Simulation summary

CoAu2CuGe2 (space group Immm) | DFT-PBEsol | theoretical density 12.23 g/cm^3 | mean nearest-neighbour (NN) spacing 2.523 Å | cell length a 3.604 Å | unit-cell parameter b 4.051 Å | unit cell dimension c 12.31 Å | avg. NN distance at the Ge site (9 neighbors) 2.625 Å
Ag4CuIn3 (space group P3m1), -0.8% biaxial strain in the (11-20) plane | PET-OMat-S (machine-learned potential) | energy relative to the unstrained structure 0.546 meV per atom | average in-plane stress (tensile positive) -0.534 GPa
r-BN (space group R3m), at 4.5 GPa | non-SCC DFTB+LJ (tight binding) (remark: doubtful) | hole effective mass m_h* harmonically averaged over directions 0.938 m₀
face-centered cubic Ar | DFT-r2SCAN (remark: doubtful) | hole effective mass m_h* harmonically averaged over directions 3.674 m₀
NbVO4 (space group C2/c) | DFT-PBEsol | volume per atom 10 Å³ per atom
ErLi2Au3 (space group P4/mmm), on the lattice of LaLi2Au3 | HSEsol (remark: doubtful: the run may have ended in a false, metastable or unconverged electronic or spin state) | DOS within ~0.2 eV of E_F 0.491 states/eV per atom | spin polarisation in the vicinity of the Fermi level -49.18 % | maximum site-projected spin moment 2.352 μB
VGaMn3Se8 (space group R3m), -1% biaxial strain in the (0001) plane | DFT-PBEsol (remark: doubtful) | cell length a 7.065 Å | unit cell dimension c 16.94 Å | theoretical density 6.240 g/cm^3 | mean nearest-neighbour (NN) spacing 2.376 Å | shortest center-to-vertex distance in the Mn coordination polyhedron 2.369 Å | longest Mn–neighbour distance in the first coordination sphere 2.857 Å
Sc3Se2S2 (space group C2/m), -2% uniaxial strain along [010] | DFT-r2SCAN | volume per atom 22 Å³ per atom
SnGaYSi (space group P4/mmm), +1% biaxial strain in the (110) plane | DFT-PBEsol (remark: doubtful) | DOS within ~0.2 eV of E_F 0.408 states/eV per atom
CoBaO2 (space group Cmme) | DFT-PBEsol | calculated VBM–CBM gap 0.0 eV
BaZnCd6 (space group P4/mmm) | DFT-r2SCAN | DOS within ~0.2 eV of E_F 0.438 states/eV per atom
Ti2Te3 (space group R-3), +1.5% biaxial strain in the (10-10) plane | DFT-r2SCAN | volume per atom 26 Å³ per atom